DFT results

HISS predicts that Cl on S's site near the interface of amorphous HfO2 on monolayer MoS2 (1.3 Å into the monolayer MoS2 from interface 1) (remark: one site in one model; includes a wider rearrangement of the stack; the same calculation in HSE06 missed its lab check) has a +1/0 transition energy above the valence-band top of single-layer MoS₂ of 1.53 eV. TASK gives an S vacancy near the interface of amorphous Al₂O₃ on single-layer MoS₂ (1.5 Å into the monolayer MoS2 from interface 2, at a site bonded to 3 Mo) (remark: one site in one model; the same calculation in HSE06 missed its lab check) a +1/0 transition energy above the valence-band top of single-layer MoS₂ of 0.15 eV.